{"formula": "TaAu", "sg": "Pmmn", "xc": "GGA-PBEsol", "ν_VRH": 0.336, "longitudinal sound speed in the polycrystalline material [km/s]": 4.207, "transverse acoustic velocity vT in polycrystalline form [km/s]": 2.090, "θD^el [K]": 270.5}